Calculated properties

PBEsol gives Li2InAlSe4 [I-4] a cell volume per atom of 24.4 Å3/atom.

PBEsol gives inverse perovskite LiSrH3 [Pm-3m] a cell volume per atom of 10.6 Å3/atom.